First-principles data

ωB97X-D3(BJ) run on gas-phase abstraction Ti(CH3)2Cp2 + NH2 → Ti(CH2)(CH3)Cp2 + NH3 finished: molar reaction entropy ΔrS at T = 298 K and p = 1 bar = 5.8 J/(mol K), zero-point energy correction to the reaction enthalpy = 6.0 kJ mol⁻¹
HISS run on H interstitial near the interfaces of ZrO₂ on SiO₂ on Si(001), at 4.9 Å from interface 2 into a-ZrO₂ (first SiO₂/a-ZrO₂ interface), q = +1: bonded to 1 O, q = -1: bonded to 3 Zr (remark: one site in one model; shallow levels aren't counted) finished: charge state of lowest formation energy with EF at the silicon valence band edge = 1 e, thermodynamically stable charge state for EF at the Si CBM = -1 e
HSE06 run on cassiterite (stannic oxide), interstitial Be (Beᵢ) diffusion, path: the lowest for long-range travel along one line, charge +2 (remark: not checked against measurements) finished: lowest principal component of the activation elastic dipole tensor, transition state minus the orientation average of the ground state (positive if the crystal expands) = -2.7 eV, intermediate principal component of the activation elastic dipole, saddle point minus orientation-averaged ground state (positive if it expands the crystal) = -0.2 eV, largest eigenvalue of ΔPij = Pij(saddle) − ⟨Pij(ground state)⟩ averaged over orientations (positive for lattice expansion) = 3.1 eV
CCSD(T)//ωB97X-D3(BJ) run on ionizing electron–FeI₂(CO)₂ collision producing FeI₂(CO) + CO⁺ + 2e in the gas phase (remark: not checked against measurements; a ground state's spin is unsure) finished: thermochemical reaction threshold ΔE(0 K) = 14.64 eV